Computed values

## orthorhombic La4SiTe3 (space group Cmmm, orthorhombic)
DFT (r2SCAN) results
theoretical density: 5.97 g/cc
energy above the lowest-energy combination of other phases: 4 meV per atom
cohesion energy: 5.05 eV per atom
total density of states (TDOS) at EF: 0.44 per eV per atom

## triclinic Ca12Te4O25 (space group P1, triclinic)
DFT (r2SCAN) results
theoretical density: 4.04 g/cc
energy above the lowest-energy combination of other phases: 25 meV per atom
cohesion energy: 5.10 eV per atom

## rhombohedral Ga12Al11ReN24 (space group R3, rhombohedral)
DFT (r2SCAN) results
theoretical density: 5.21 g/cc
energy above the lowest-energy combination of other phases: 95 meV per atom
cohesion energy: 5.07 eV per atom

## orthorhombic Ta3GaN (space group Cmcm, orthorhombic)
DFT (r2SCAN) results
theoretical density: 14.59 g/cc
energy above the lowest-energy combination of other phases: 48 meV per atom
cohesion energy: 7.02 eV per atom
total density of states (TDOS) at EF: 0.38 per eV per atom

## orthorhombic NiIn3 (space group Pnma, orthorhombic)
DFT (r2SCAN) results
theoretical density: 8.38 g/cc
energy above the lowest-energy combination of other phases: 51 meV per atom
cohesion energy: 3.06 eV per atom
total density of states (TDOS) at EF: 0.34 per eV per atom

## tetragonal Sr3TiO5 (space group P4/ncc, tetragonal)
DFT (r2SCAN) results
theoretical density: 4.49 g/cc
energy above the lowest-energy combination of other phases: 41 meV per atom
cohesion energy: 5.92 eV per atom

## tetragonal ZnGa2GeN4 (space group I-4, tetragonal)
DFT (r2SCAN) results
theoretical density: 6.11 g/cc
energy above the lowest-energy combination of other phases: 18 meV per atom
cohesion energy: 4.25 eV per atom

## trigonal BiGeTaO6 (space group P312, trigonal)
DFT (r2SCAN) results
theoretical density: 8.10 g/cc
energy above the lowest-energy combination of other phases: 60 meV per atom
cohesion energy: 5.63 eV per atom

## triclinic YWO4 (space group P-1, triclinic)
DFT (r2SCAN) results
theoretical density: 7.12 g/cc
energy above the lowest-energy combination of other phases: 98 meV per atom
cohesion energy: 6.83 eV per atom

## monoclinic NaBa14GdNi16O32 (space group Pm, monoclinic)
r2SCAN+U results
theoretical density: 5.93 g/cc
energy above the lowest-energy combination of other phases: 61 meV per atom

## trigonal AcMgAgAs2 (space group P3m1, trigonal)
DFT (r2SCAN) results
theoretical density: 6.68 g/cc
energy above the lowest-energy combination of other phases: -16 meV per atom
cohesion energy: 3.77 eV per atom

## CuAu-I ordered In0.5Ga0.5As
r2SCAN+rVV10 results
theoretical density: 5.51 g/cc
energy above the lowest-energy combination of other phases: 23 meV per atom
cohesion energy: 3.33 eV per atom

## triclinic Tl13Sb5O2 (space group P-1, triclinic)
r2SCAN+rVV10 results
theoretical density: 9.54 g/cc
energy above the lowest-energy combination of other phases: 12 meV per atom
cohesion energy: 2.77 eV per atom
total density of states (TDOS) at EF: 0.10 per eV per atom

## orthorhombic KLiBa2B12Se2 (space group C2221, orthorhombic)
DFT (r2SCAN) results
theoretical density: 3.98 g/cc
cohesion energy: 5.43 eV per atom

## rhombohedral InZr2N2 (space group R3m, rhombohedral)
DFT (r2SCAN) results
theoretical density: 7.02 g/cc
energy above the lowest-energy combination of other phases: 149 meV per atom
cohesion energy: 6.08 eV per atom
total density of states (TDOS) at EF: 0.41 per eV per atom

## beta-Gd2Mo3O12 (space group P-421m, tetragonal)
DFT (r2SCAN) results
theoretical density: 4.47 g/cc
energy above the lowest-energy combination of other phases: 10 meV per atom
cohesion energy: 6.16 eV per atom
lab value: Gd2Mo3O12 (phase not stated): density = 4.6 g/cm³

## hexagonal Mn2Co3As (space group P63/mmc, hexagonal)
DFT (r2SCAN) results
theoretical density: 7.76 g/cc
cohesion energy: 4.09 eV per atom
total density of states (TDOS) at EF: 0.50 per eV per atom

## monoclinic BaH2S4 (space group P21, monoclinic)
rev-vdW-DF2 results
theoretical density: 3.08 g/cc
energy above the lowest-energy combination of other phases: 19 meV per atom

## monoclinic AgMgGe22O46 (space group P2/m, monoclinic)
r2SCANh results
theoretical density: 6.11 g/cc
energy above the lowest-energy combination of other phases: 65 meV per atom

## SnGeS4 (space group Pban)
r2SCAN+rVV10 results
theoretical density: 3.67 g/cc
energy above the lowest-energy combination of other phases: 63 meV per atom
cohesion energy: 3.70 eV per atom

## orthorhombic Ag2UW2O10 (space group Pnma, orthorhombic)
DFT (r2SCAN) results
theoretical density: 8.06 g/cc
energy above the lowest-energy combination of other phases: -18 meV per atom
cohesion energy: 5.86 eV per atom

## Th2U2Hf5P10 (space group P-1)
DFT (r2SCAN) results
theoretical density: 8.70 g/cc
energy above the lowest-energy combination of other phases: 64 meV per atom
cohesion energy: 6.05 eV per atom
total density of states (TDOS) at EF: 0.39 per eV per atom

## CsRhPd3Te2 (space group Amm2)
DFT (r2SCAN) results
theoretical density: 7.74 g/cc
energy above the lowest-energy combination of other phases: 95 meV per atom
cohesion energy: 3.69 eV per atom
total density of states (TDOS) at EF: 0.60 per eV per atom

## triclinic CaBi6O4(PO4)4 (space group P-1, triclinic)
DFT (r2SCAN) results
theoretical density: 6.88 g/cc
energy above the lowest-energy combination of other phases: -26 meV per atom
cohesion energy: 4.88 eV per atom